## adsorbed F atom (F_ad) on free-standing monolayer 1T-ZrSe₂
rev-vdW-DF2 results
most stable charge with Fermi level in mid gap: -1 e

## Mo_W-V_S defect pair in a free-standing 2H-WS₂ monolayer
HSE06 results
most stable charge with Fermi level in mid gap: 0.00 e
highest stable charge: 0.00 e
lowest stable charge: -1 e

## Nb on B's site in free-standing monolayer h-BN
HSE06 results
most stable charge with Fermi level in mid gap: 0.00 e
highest stable charge: 1 e
lowest stable charge: -1 e

## substitutional Zr on the Mo site in freestanding 2H-MoS₂ monolayer
r2SCAN+rVV10 results
most stable charge with Fermi level in mid gap: -1 e

## substitutional OH on the S site in freestanding single-layer 1T-SnS₂
HSE06 results
most stable charge with Fermi level in mid gap: 1 e
highest stable charge: 1 e
lowest stable charge: 0.00 e

## C_ad on free-standing ML 2H-MoTe₂
dielectric-dependent range-separated hybrid r2SCAN results
most stable charge with Fermi level in mid gap: 0.00 e
highest stable charge: 2 e
lowest stable charge: 0.00 e

## one Au adatom on unsupported pentagonal single-layer PdS₂
dielectric-dependent range-separated hybrid r2SCAN results
most stable charge with Fermi level in mid gap: 0.00 e
highest stable charge: 1 e
lowest stable charge: -1 e

## Sn on In's site beside a vacancy of Se in free-standing monolayer InSe
r2SCAN+rVV10 results
most stable charge with Fermi level in mid gap: 0.00 e

## substitutional Rh on the Pt site in freestanding 1T-PtSe₂ monolayer
HSE06 results
most stable charge with Fermi level in mid gap: -1 e
highest stable charge: 0.00 e
lowest stable charge: -1 e

## substitutional Cr on the Hf site in freestanding 1T-HfS₂ monolayer
dielectric-dependent range-separated hybrid r2SCAN results
most stable charge with Fermi level in mid gap: -1 e
highest stable charge: 1 e
lowest stable charge: -1 e

## O on Se's site beside a vacancy of Se in the same plane in free-standing monolayer 2H-WSe2
r2SCAN+rVV10 results
most stable charge with Fermi level in mid gap: 0.00 e

## intralayer interstitial Hf in free-standing monolayer HfSe₂ (1T phase)
rev-vdW-DF2 results
remark: a further charge may be stable
most stable charge with Fermi level in mid gap: 1 e